Computed values

When Rh2Al2Si in P-3m1, No. 164 is calculated with LDA, the N(E) within ~0.2 eV of EF is 0.394 states/eV per atom.